DFT results

Calculations on an isolated sheet of NaAgBi2Cl8 with DFT-PBE (remark: doubtful: it includes the strain energy of another functional's geometry) yield a mixing energy relative to isostructural AgBiCl4 and NaBiCl4 sheets of -0.611 meV per atom.